DFT (r2SCAN) run on Cr3AlC (space group #221) finished: bulk modulus K = 160 GPa
DFT (r2SCAN) run on Sr2IrAuIn4 (space group Amm2) finished: bulk modulus K = 55 GPa
DFT (r2SCAN) run on Mg2Ir3Si (space group #166) finished: bulk modulus K = 192 GPa
DFT (r2SCAN) run on V4Mo3Al (space group #123) finished: bulk modulus K = 213 GPa